Calculated properties

Compound; Space group; System; experimental value; Method; Result
ZnSnNb2O8; C2/c; -; -; r2SCAN; calculated bandgap energy 3.60 eV
face-centered cubic Rh; -; -; density = 12.41 g/cm³ (ccp, 293 K), cohesive energy = 5.76 eV per atom (heat of sublimation); r2SCAN; "volumetric mass density 12.45 g/cc; E_hull (compound itself excluded from the hull) 1 meV atom⁻¹; E_coh 5.42 eV atom⁻¹; N(E_F) 1.24 per eV per atom"
Fe5Pt3; Cmmm; neutral Fe vacancy (VFe); -; r2SCAN; M_tot(with vacancy) − M_tot(pristine) -2.21 μ_B
TiFeCoAl; F-43m; -; -; r²SCAN+rVV10; cell volume per atom 11.9 A^3/atom